First-principles data

Crystal	Symmetry	Functional	Theoretical lowest direct bandgap [eV]	D_calc [g/cm^3]	ΔE vs. competing phases [meV/atom]
Br₂I₂RbTl	No. 40	HSE06 hybrid DFT	3.09	3.87	-6